First-principles data

Q: What does HSE06 on r²SCAN geometries give for an O atom (bonded to 1 In and 2 Ga; 3.74 Å from the defect) at interstitial H (charge +1; as a hydroxyl; nearest metals Ga at 2.3 Å, Zn at 2.6 Å, In at 2.8 Å, In at 2.9 Å and In at 3.0 Å) in glassy InGaZnO4 (remark: such values missed their lab check; a learned potential made the glass; includes a lasting rearrangement of the glass)?
A: The ¹⁷O quadrupolar coupling constant C_Q is 5.81 MHz.